Computed values

r²SCAN+rVV10 gives tetragonal NaSbTe2 in I4_1/amd a magnetic moment of 0.00 Bohr magnetons per atom. r2SCAN meta-GGA predicts that LaNi2Al5 in Immm has a magnetic moment of 0.00 Bohr magnetons per atom. DFT (PBEsol) predicts that orthorhombic Ba3Au in Immm has a magnetic moment of 0.00 Bohr magnetons per atom. r2SCAN meta-GGA gives SbOBr in P21/m a magnetic moment of 0.00 Bohr magnetons per atom. r2SCAN meta-GGA predicts that orthorhombic InS in Pnnm has a magnetic moment of 0.00 Bohr magnetons per atom. HSE06+D3 gives orthorhombic Na2(NH2)Br in Cmm2 a magnetic moment of 0.00 Bohr magnetons per atom. r²SCAN+rVV10 gives cubic Cs2RbYCl6 in Fm-3m a magnetic moment of 0.00 Bohr magnetons per atom. r²SCAN+rVV10 gives Cs2CdH4 in I-4m2 a magnetic moment of 0.00 Bohr magnetons per atom.